Computed values

crystal  symmetry  functional  remark  energy of mixing from InAl3P2Sb2 and InAl3P2As2 in the Cmm2 structure [meV/atom]
InAl3P2SbAs  Cm  DFT-LDA  doubtful: it includes the strain energy of another functional's geometry  10.76